According to vdW-DF2, MeNH2 adsorbed on bare Co(0001) (1.19 intact molecules per nm²) has a shortest interfacial N-Co bond, adsorbate N to substrate Co of 2.19 Å.